DFT results

* MnCo5Zn2 (space group I4/mmm): r2SCAN shear sound speed (polycrystalline) 3.120 km s⁻¹, Debye temperature (elastic) 456.9 K